Calculated properties

formula; symmetry; theory; result
W3HfO8; C222; r2SCAN; density of states within about 0.4 eV of the Fermi energy 0.295 states/eV per atom
ordered PbSe0.5Te0.5; Cm; LDA; heat of formation -0.37 eV/atom
ordered CdS0.4Te0.6; R-3m; PBEsol; density of states within about 0.2 eV of the Fermi energy 0.266 states/eV per atom
Ti3Si5C8; P3m1; r2SCAN; computed direct band gap 0.926 eV